DFT results

Au2Cu2Sn(100) slab [P4/mbm], 10.4 Å thin film | HSE06 (remark: doubtful: it includes the strain energy of another functional's geometry) | surface energy 0.93 J/m2
GeSi6C(11-20) slab [R3m], 5.5 Å thin film | BLYP (remark: doubtful: it includes the strain energy of another functional's geometry) | surface energy 0.99 J/m2
Ni3AgSn3 [Cm], (010) surface, 10.2 Å film | PBEsol | surface energy 1.19 J/m2
Sc4RhPd3(110) slab [P4/mmm], 11.3 Å thin film | HSE06 (remark: doubtful: it includes the strain energy of another functional's geometry) | surface energy 1.27 J/m2
tetragonal GeP(110) slab, 12.5 Å thin film | LDA (remark: doubtful: it includes the strain energy of another functional's geometry) | surface energy 0.74 J/m2
Ag2Cu5 [R-3m], (11-20) surface, 5.3 Å film | PBEsol | surface energy 1.46 J/m2
YZrHCl [R3m], (11-20) surface, 7.0 Å film | WC (remark: doubtful: it includes the strain energy of another functional's geometry) | surface energy 0.75 J/m2
Mn2FeCo [R3m], (11-20) surface, 4.9 Å film | MEAM (force field) | surface energy 1.82 J/m2
LaSeO3F [P21/m], (001) surface, 13.4 Å film | PBEsol | surface energy 0.53 J/m2
Ca3Ag2(100) slab [P4/mbm], 16.0 Å thin film | PBEsol | surface energy 0.72 J/m2
SnO2(001) slab [Pnma], 16.9 Å thin film | HSE06 | surface energy 0.84 J/m2
PbCd2Se3 [C2/c], (010) surface, 18.5 Å film | TM (remark: doubtful: it includes the strain energy of another functional's geometry) | surface energy 0.44 J/m2
FeCo3Ni3(11-20) slab [R3m], 4.9 Å thin film | optPBE-vdW (remark: doubtful: it includes the strain energy of another functional's geometry) | surface energy 2.39 J/m2
RaSr2S3(11-20) slab [P-3m1], 8.7 Å thin film | HSE06 | surface energy 0.71 J/m2
CaPtPdGa2 [P4/nmm], (100) surface, 6.1 Å film | HISS (remark: doubtful: it includes the strain energy of another functional's geometry) | surface energy 1.07 J/m2
orthorhombic LuFeO3(100) slab [Pnma], 11.0 Å thin film | SevenNet-0 (machine-learned potential) | surface energy 1.14 J/m2